Computed values

Ca4TiN4 [P-1] by HSE06, on the structure from r2SCAN+rVV10 → optical dielectric constant ε∞ calculated with HSE06 5.27
antifluorite K2O by HSE06, on the structure from r2SCAN+rVV10 → optical dielectric constant ε∞ calculated with HSE06 2.72
Dy(OH)2Br [P21/m] by HSE06, on the structure from r2SCANh → optical dielectric constant ε∞ calculated with HSE06 3.49
Sr9Cu2Zn4O14 [C2/m] by HSE06, on the structure from r2SCAN → optical dielectric constant ε∞ calculated with HSE06 3.60